With DFT-PBEsol, we obtain for ZrSi$_{3}$C$_{4}$ (R3m) a formation energy per atom of -0.1 eV/atom. Experiment gives ZrZn2 (Fd-3m) a formation enthalpy of -148 kJ/mol (298 K). Calculations on C15 ZrZn2 (Fd-3m) with optB88-vdW (remark: doubtful: it includes the strain energy of another functional's geometry) yield a formation energy per atom of -0.3 eV/atom. Calculations on a sheet of HgGaSSe with PET-OMAD-S (machine-learned potential) yield a mean 2D Young's modulus of 35.01 N/m. With DFT-r2SCAN, we obtain for rubidium cadmium bromide (P6$_{3}$mc) a calculated band gap of 3.4 eV.